DFT results

When Zn at the Al position (Zn$_\text{Al}$) in tetragonal Sr$_{3}$Pt$_{4}$Al$_{4}$ intermetallic (I$\bar{4}$2m, no. 121) (1 of 12 replaced) is calculated with HSE06, the near-Fermi-level density of states (DOS, window half-width ≈ 0.4 eV) is 0.360 states/eV per atom.
When cubic hafnium titanium ruthenium carbide HfTiRu$_{6}$C (F$\bar{4}$3m, no. 216) is calculated with GGA-PBEsol, the near-Fermi-level density of states (DOS, window half-width ≈ 0.4 eV) is 1.012 states/eV per atom and the E$_{mix}$ (ref. Hf$_{2}$Ru$_{6}$C and Ti$_{2}$Ru$_{6}$C, both Fm$\bar{3}$m) is 10.66 meV/atom.
We ran OFR2 on trigonal PtHfSe$_{2}$Te$_{2}$ (P$\bar{3}$m1, no. 164) and found that its near-Fermi-level density of states (DOS, window half-width ≈ 0.4 eV) is 0.190 states/eV per atom.
When Zn substituting for Al (site 1 of 4) in Ga4Al4N7As (Cm) (1 in 8) is calculated with LDA, the near-Fermi-level density of states (DOS, window half-width ≈ 0.4 eV) is 0.018 states/eV per atom.
When Ta5VPt2 (P-4m2) is calculated with r²SCAN, the near-Fermi-level density of states (DOS, window half-width ≈ 0.4 eV) is 0.828 states/eV per atom, the spin polarisation near the Fermi level is 11.42 %, the maximum spin magnetic moment on a single atom is 1.231 Bohr magnetons and the E$_{mix}$ (ref. V$_{3}$Pt and Ta$_{3}$Pt, both Pm$\bar{3}$n) is 8.079 meV/atom.
We ran r2SCAN+rVV10 on Zr substituting for Y (site 2 of 2) in Y4ZnC2Bi (P-6m2) (1 in 16) and found that its near-Fermi-level density of states (DOS, window half-width ≈ 0.4 eV) is 0.578 states/eV per atom.
We ran r2SCAN+rVV10 on a neutral Cu-on-Mn antisite in MnCu2Ga (P4/mmm) (32-atom cell) and found that its near-Fermi-level density of states (DOS, window half-width ≈ 0.4 eV) is 0.345 states/eV per atom, its spin polarisation near the Fermi level is -4.08 %, its net μ$_{spin}$ per cell is 3.421 Bohr magnetons and its maximum spin magnetic moment on a single atom is 3.806 Bohr magnetons.
We ran rMS-RPBEl on monoclinic YNiAu intermetallic (P2$_{1}$/c, no. 14) and found that its near-Fermi-level density of states (DOS, window half-width ≈ 0.4 eV) is 0.660 states/eV per atom.
When Ti at the vanadium position (Ti$_\text{V}$) in cubic V$_{2}$MoMn intermetallic (Fm$\bar{3}$m, no. 225) (6.25% Ti substitution) is calculated with HSE06, the near-Fermi-level density of states (DOS, window half-width ≈ 0.4 eV) is 0.543 states/eV per atom.
We ran HSE06 on a neutral Cu-on-Y antisite (18-fold site) in Y2Pt5Cu5 (Pmmm) (24-atom cell) and found that its near-Fermi-level density of states (DOS, window half-width ≈ 0.4 eV) is 0.298 states/eV per atom.
When a neutral Fe monovacancy (V$_\text{Fe}$) (6-fold site) in rhombohedral magnesium chromium iron oxide MgCr$_{3}$Fe$_{2}$O$_{8}$ (R3m, no. 160) (supercell of 28 atoms) is calculated with GGA-PBEsol, the near-Fermi-level density of states (DOS, window half-width ≈ 0.4 eV) is 0.449 states/eV per atom, the spin polarisation near the Fermi level is 38.41 %, the net μ$_{spin}$ per cell is 11.65 Bohr magnetons and the maximum spin magnetic moment on a single atom is 3.652 Bohr magnetons.
We ran GGA-PBEsol on In at the Sn position (In$_\text{Sn}$) in hexagonal Sc$_{3}$RuCo$_{2}$Sn$_{3}$ intermetallic (P$\bar{6}$2m, no. 189) (1 of 9 replaced) and found that its near-Fermi-level density of states (DOS, window half-width ≈ 0.4 eV) is 0.779 states/eV per atom, its spin polarisation near the Fermi level is -7.28 %, its net μ$_{spin}$ per cell is 0.995 Bohr magnetons and its maximum spin magnetic moment on a single atom is 0.301 Bohr magnetons.
When CrB-type ScSi (Cmcm) is calculated with r2SCAN+SOC, the near-Fermi-level density of states (DOS, window half-width ≈ 0.4 eV) is 0.486 states/eV per atom.
We ran GGA-PBEsol on a neutral Li interstitial in PbFCl-type CeOCl (P4/nmm) (24-atom cell) and found that its near-Fermi-level density of states (DOS, window half-width ≈ 0.4 eV) is 2.078 states/eV per atom, its spin polarisation near the Fermi level is 87.21 %, its net μ$_{spin}$ per cell is 8.879 Bohr magnetons and its maximum spin magnetic moment on a single atom is 1.020 Bohr magnetons.
We ran GGA-PBEsol on monoclinic Ag$_{9}$Ge$_{2}$O$_{8}$I (C2/m, no. 12) and found that its near-Fermi-level density of states (DOS, window half-width ≈ 0.4 eV) is 0.266 states/eV per atom.
When orthorhombic Ca$_{3}$Sn$_{5}$ intermetallic (Cmcm, no. 63) is calculated with GGA-PBEsol, the near-Fermi-level density of states (DOS, window half-width ≈ 0.4 eV) is 0.399 states/eV per atom, the G$_{Hill}$ is 20.37 GPa, the Hill-averaged Young's modulus is 52.37 GPa, the maximum zone-centre vibrational frequency of the computational cell is 192.8 cm⁻¹, the ν$_{H}$ is 0.285 and the longitudinal sound velocity v$_{l}$ (polycrystalline) is 3.525 km s⁻¹.
We ran HSE06 on Sn at the Al position (Sn$_\text{Al}$) in rhombohedral La$_{4}$AgZn$_{2}$Al intermetallic (R$\bar{3}$m, no. 166) (1 of 4 replaced) and found that its near-Fermi-level density of states (DOS, window half-width ≈ 0.4 eV) is 0.790 states/eV per atom.
We ran GGA-PBEsol on monoclinic PtMo$_{3}$Se$_{2}$S$_{2}$Te$_{4}$ (Cm, no. 8) and found that its near-Fermi-level density of states (DOS, window half-width ≈ 0.4 eV) is 0.366 states/eV per atom and its E$_{mix}$ (ref. Mo$_{3}$PtS$_{4}$Te$_{4}$ and Mo$_{3}$PtSe$_{4}$Te$_{4}$, both R3m) is 4.526 meV/atom.
When tetragonal WPt$_{9}$Cu$_{2}$ intermetallic (P4/mmm, no. 123) is calculated with GGA-PBEsol, the near-Fermi-level density of states (DOS, window half-width ≈ 0.4 eV) is 0.908 states/eV per atom.
We ran HSE06 on tetragonal Ti$_{2}$MoAl$_{5}$ intermetallic (P4/mmm, no. 123) and found that its near-Fermi-level density of states (DOS, window half-width ≈ 0.4 eV) is 0.392 states/eV per atom.
We ran r2SCAN+D3(BJ) on P at the Se position (P$_\text{Se}$) in orthorhombic WTa$_{3}$S$_{6}$Se$_{2}$ (Imm2, no. 44) (1 of 4 replaced) and found that its near-Fermi-level density of states (DOS, window half-width ≈ 0.4 eV) is 0.458 states/eV per atom.
When a neutral N interstitial (N$_\text{i}$) in orthorhombic Pd$_{5}$CuSn$_{2}$ intermetallic (Pbam, no. 55) (supercell of 32 atoms) is calculated with GGA-PBEsol, the near-Fermi-level density of states (DOS, window half-width ≈ 0.4 eV) is 0.355 states/eV per atom.
We ran r2SCAN+SOC on trigonal Al$_{3}$N$_{2}$As (P3m1, no. 156) and found that its near-Fermi-level density of states (DOS, window half-width ≈ 0.4 eV) is 0.093 states/eV per atom.
We ran GGA-PBEsol on a neutral Pd monovacancy (V$_\text{Pd}$) (site 1 of 2) in tetragonal Pd$_{3}$Au intermetallic (I4/mmm, no. 139) (supercell of 32 atoms) and found that its near-Fermi-level density of states (DOS, window half-width ≈ 0.4 eV) is 1.375 states/eV per atom.
We ran r2SCAN+D3(BJ)-ATM on F at the N position (F$_\text{N}$) (site 4 of 4) in trigonal molybdenum ruthenium nitride Mo$_{7}$RuN$_{8}$ (P3m1, no. 156) (1 of 16 replaced) and found that its near-Fermi-level density of states (DOS, window half-width ≈ 0.4 eV) is 0.387 states/eV per atom.
We ran r²SCAN on a neutral Pt-on-Al antisite (Pt$_\text{Al}$) (site 1 of 3) in tetragonal Sr$_{2}$Pt$_{3}$PdAl$_{4}$ intermetallic (P$\bar{4}$m2, no. 115) (supercell of 30 atoms) and found that its near-Fermi-level density of states (DOS, window half-width ≈ 0.4 eV) is 0.431 states/eV per atom.
When Cd at the Nb position (Cd$_\text{Nb}$) in AlB2-type niobium diboride (1 of 8 replaced) is calculated with GGA-PBEsol, the near-Fermi-level density of states (DOS, window half-width ≈ 0.4 eV) is 0.328 states/eV per atom.
We ran r²SCAN on a neutral S-on-C antisite (S$_\text{C}$) in trigonal V$_{2}$CS$_{2}$ (P$\bar{3}$m1, no. 164) (supercell of 35 atoms) and found that its near-Fermi-level density of states (DOS, window half-width ≈ 0.4 eV) is 0.435 states/eV per atom.
We ran GGA-PBEsol on a neutral Ga monovacancy (V$_\text{Ga}$) in rhombohedral iron gallium germanide Fe$_{4}$GaGe$_{3}$ (R3, no. 146) (supercell of 32 atoms) and found that its near-Fermi-level density of states (DOS, window half-width ≈ 0.4 eV) is 0.874 states/eV per atom, its spin polarisation near the Fermi level is -53.35 %, its net μ$_{spin}$ per cell is 23.31 Bohr magnetons and its maximum spin magnetic moment on a single atom is 1.860 Bohr magnetons.
When Sc5Fe (P-1) is calculated with r²SCAN, the near-Fermi-level density of states (DOS, window half-width ≈ 0.4 eV) is 1.040 states/eV per atom, the G$_{Hill}$ is 36.28 GPa, the Hill-averaged Young's modulus is 91.57 GPa, the ν$_{H}$ is 0.262, the longitudinal sound velocity v$_{l}$ (polycrystalline) is 5.597 km s⁻¹ and the aggregate shear-wave velocity V$_{S}$ is 3.178 km s⁻¹.
When PtAgF4 (Fmmm) is calculated with r²SCAN, the near-Fermi-level density of states (DOS, window half-width ≈ 0.4 eV) is 1.032 states/eV per atom.
When orthorhombic Ni$_{2}$Cu$_{2}$In$_{3}$ intermetallic (Fmm2, no. 42) is calculated with r2SCAN+rVV10, the near-Fermi-level density of states (DOS, window half-width ≈ 0.4 eV) is 0.383 states/eV per atom.